Calculated properties

tetragonal KGdCu2O4 (No. 123) by r2SCAN+U+rVV10 => shear modulus 62 GPa, Young's modulus 155 GPa
tetragonal ZnBe3Te4 (No. 121), (110)-oriented surface by DFT-r2SCAN => surface energy 0.40 J/m2